With DFT (PBEsol), we obtain for rocksalt-structured GaN with 33.3% of its cation sites taken by Zn and 16.7% by Ta (relaxed lattice parameters and positions (zero stress), one Ga24Zn16Ta8N48 SQS, no configurational averaging) (remark: not checked against measurements) a lattice constant a of 4.306 Å.
Calculations on an O atom (bonded to 2 In and 2 Ga; to 3 In and 1 Ga without the defect; 2.94 Å from the defect) at interstitial H (charge -1; as a hydroxyl; nearest metals Zn at 2.2 Å, In at 2.4 Å, In at 2.6 Å, In at 2.7 Å and Ga at 3.0 Å) in amorphous indium gallium zinc oxide with an atomic ratio of In:Ga:Zn = 3:1:2 with DFT (r2SCAN) (remark: not checked against measurements; a learned potential made the glass; metals trap two of the electrons, and in HSE06 such forms are almost never as stable as charge +1; without the cell's charged background, about 0.2 eV higher per unit of positive charge; with the core hole its sign may differ) yield an initial-state O 1s binding-energy shift (relative to its element's mean in the defect-free film) of 0.07 eV and an initial-state O 1s binding-energy shift (relative to the same atom without the defect) of -0.13 eV.
Calculations on phosphorus-doped 4H-SiC (P6_3mc) containing 1.0×10²¹ cm⁻³ of substitutional P_C (2.08% of that sublattice) (neutral dopant in a periodic supercell, hexagonal site with 4 Si neighbors, undoped r2SCAN lattice parameters, 3m site symmetry, without SOC) with DFT (r2SCAN) (remark: not checked against measurements; another form is close in energy, and other methods may prefer it) yield a shift on doping of the lowest level into which the conduction band edge splits of -0.258 eV, a spectral weight of the lowest level into which the conduction band edge splits of 28 %, a shift on doping of the second-lowest level into which the conduction band edge splits of -0.033 eV and a spectral weight of the second-lowest level into which the conduction band edge splits of 71 %.
Calculations on the etch step (*O)3SiCl + HCl(g) → (*O)2SiCl2 + *OH (HCl breaking the Si-O back bond) on α-cristobalite SiO2(101) surface with 4.9 single silanols/nm² (cell area 1.63 nm²) with RPBE//r²SCAN+rVV10 (remark: r2SCAN+rVV10 missed its lab check on barriers) yield an activation barrier (from the adsorbed state) of 1.81 eV, a transition-state energy (relative to the separated reactants) of 1.74 eV and a reverse barrier of 0.42 eV.
With RPBE//r²SCAN+rVV10, we obtain for an inhibitor layer of CF3C2H4SH (bound by CF3C2H4SH → C3H4SF3* + ½ H2) on bare Mo(110) (1.54 nm² cell) (remark: r2SCAN+rVV10 missed its lab check on layers' densities and losses; its electronic state is in doubt) a reaction energy per added molecule (from 0 to 0.7 per nm²) of -1.62 eV, a reaction energy per added molecule (from 0.7 to 1.3 per nm²) of -1.84 eV, a reaction energy per added molecule (from 1.3 to 2 per nm²) of -1.78 eV, a reaction energy per added molecule (from 2 to 2.6 per nm²) of -1.41 eV, a reaction energy per added molecule (from 2.6 to 3.3 per nm²) of -1.38 eV and a reaction energy per added molecule (from 3.3 to 3.9 per nm²) of -1.20 eV.
With LAK ΔSCF on r²SCAN geometries, we obtain for an O atom (of a hydroxyl; neighbours Zn at 2.11 Å (which has 4 O), In at 2.26 Å (6 O), In at 2.28 Å (5 O); H at 0.977 Å; 0.98 Å from the defect) at interstitial H (charge +1; as a hydroxyl; nearest metals In at 2.6 Å, In at 2.7 Å, Zn at 2.9 Å, In at 2.9 Å and In at 3.1 Å) in amorphous indium gallium zinc oxide with an atomic ratio of In:Ga:Zn = 3:1:1 (remark: a learned potential made the glass; without the cell's charged background, about 0.2 eV higher per unit of positive charge) a core-level O 1s binding-energy shift (relative to its element's mean in the defect-free film) of 1.89 eV.
With ωB97M-V/C-PCM//B3LYP-D4, we obtain for Si-H bond cleavage in Si(GeH3)(SiH3)(OH)-H (SiGe cluster model) by aqueous HF2⁻ (3 additional explicit H₂O, etchant at 1 mol L⁻¹, associative reaction path) (remark: this method missed its lab check; the change with temperature is unreliable) a log10 of the Eyring rate per bond in s⁻¹ (80 °C, 1 mol/L of etchant) of 4.0.
Calculations on interstitial F next to interstitial H in monoclinic ZrO2 (space group P21/c) (charge -1, spin 1/2, about C1 symmetry, nucleus: Zr with 7 O at 2.05 to 2.28 Å, 5.74 Å from the atom with the most spin) with PBEsol on HSE06 geometries (remark: this charge is never the stable one) yield a net spin on the atom (in its Voronoi cell) of 0.009 electrons.
With r²SCAN-D4//ωB97X-D3(BJ), we obtain for the gas-phase dissociation Cu(NH3) → Cu + NH3 (remark: not checked against measurements) a bond dissociation energy at 0 K of 0.72 eV.
With PBE0-D3(BJ)//ωB97X-D3(BJ), we obtain for the reactant complex for MoOCl4(g) + Si(OH)(OSiH3)3(g) → MoO(OSi(OSiH3)3)Cl3(g) + HCl(g) (singlet; second reactant: a molecular model of a lone silanol; surface modeled: silica) (remark: not checked against measurements) an enthalpy at 298 K relative to the separated reactants of -66.5 kJ/mol.
Calculations on an O atom (bonded to 2 H, and to Rh of the surface) of intact adsorbed H2O on clean Rh(111) (1.01 nm⁻² coverage) with PBEsol ΔSCF on r²SCAN+rVV10 geometries yield a core-level O 1s binding energy (from the Fermi level, calibrated to one measured line) of 533.00 eV.
With r²SCAN+rVV10 with HSE06 band edges, we obtain for H on Te's site in rhombohedral Sb2Te3 (space group R-3m) (on the 6c site with 3 Sb neighbours at a mean 3.00 Å) (remark: a charge may not be stable; a further charge may be stable; this method missed its lab check) a lowest stable charge of -1 e.